DFT results

## zirconium trichloride in P6₃/mcm, Hf-for-Zr substitution (HfZr), 1-in-6 replacement
LDA results
remark: doubtful
mean density of states in a window of roughly ±0.4 eV centred on EF: 0.294 states/eV per atom

## Zn₃SSe₂ in P3m1, (11-20) slab, t_film = 4.0 Å
GGA-PBEsol results
calculated minimum direct energy gap: 2.752 eV

## magnesium antimonide MgSb₂ in P2₁/m
GGA-PBEsol results
shortest interatomic contact: 2.921 Å

## tungsten molybdenum silicide WMoSi₄ in P2, neutral Mo vacancy (VMo) (site 2 of 2), supercell size: 36 atoms
GGA-PBE results
mean radial displacement of the defect's first coordination shell (positive outward): -0.077 Å
max. displacement of host atoms: 0.119 Å

## Al₂PAs in R3m, neutral As vacancy (VAs), 28-atom supercell under +1.2% (0001) biaxial strain ({111} of the parent cubic lattice), pure-element chemical potentials
LDA results
remark: doubtful: it includes the strain energy of another functional's geometry
ΔEf: 4.49 eV

## cubic perovskite KNiF3 in Pm-3m, Au substituting for Ni, 1 in 6
GGA-PBE results
net magnetic moment of the simulation cell (spin only): 0.999 μB
largest single-site spin moment (m_max): 1.565 μB

## In₂Ga₃AlAs₃P₃ in Cm
rSCAN results
remark: doubtful: it includes the strain energy of another functional's geometry
enthalpy of mixing ΔH_mix from the Cm end members In₂Ga₃AlP₆ and In₂Ga₃AlAs₆: 6.876 meV atom⁻¹

## PbSiAs₂ in R3m, In-for-Si substitution (InSi), -1.5% biaxial strain in the (0001) plane (indexed on the ordered cell), 1 in 7
PBE+D3(BJ) results
lattice constant a: 3.820 Å
average nearest-neighbor distance at the 4-coordinate dopant site: 2.678 Å
relative variation of the volume per atom: 0.007 %

## InGa₅P₃As₃ in Cm
PET-OMAD-S (machine-learned potential) results
arithmetic mean of the Voigt and Reuss shear moduli: 36.79 GPa
isotropic Young's modulus in the Voigt–Reuss–Hill (VRH) scheme: 93.54 GPa
frequency of the highest optical mode at Γ in the computed cell: 346.0 1/cm
enthalpy of mixing ΔH_mix from the Cm end members In₂PAs and Ga₂PAs: 12.48 meV atom⁻¹
Poisson's ratio from the Hill-averaged bulk and shear moduli: 0.271
estimated Vickers hardness (empirical correlation): 5.556 GPa

## ZnSiN2 in R-3m, (11-20) surface, 4.2 Å film
GGA-PBEsol results
specific surface energy: 2.63 J m-2

## portlandite CaH₂O₂, nanosheet, 3 layers thick
LDA results
calculated minimum direct energy gap: 4.174 eV

## intermetallic NiCu₄ in C2/m, (0 0 1) slab, t_film = 10.9 Å
GGA-PBE results
specific surface energy: 1.55 J m-2

## TiCrSi2 in Imm2, (100) surface, 5.9 Å film
GGA-PBEsol results
remark: doubtful
work function: 3.77 eV

## intermetallic CoAl₇ in C2/m
PET-OMat-S (machine-learned potential) results
remark: without LO-TO splitting
ω_max(Γ): 401 1/cm

## zinc selenide, (1 1 0) slab, t_film = 12.0 Å
GGA-PBE results
calculated bandgap: 1.76 eV
measured: bulk ZnSe (cubic, F-43m): band gap = 2.67 eV (300 K)

## rocksalt zinc oxide in Fm-3m, (1 1 0) slab, t_film = 6.1 Å
GGA-PBE results
electron affinity (EA): 5.21 eV
measured: ZnO (P63mc): electron affinity = 4.2 eV